mBEEF predicts that Al_Mg in Mg-Ni-Au compound MgNiAu6 [P4/mmm, no. 123] (1 in 4) (remark: doubtful: the cell isn't fully relaxed) has an energy of substitution of 0.62 eV.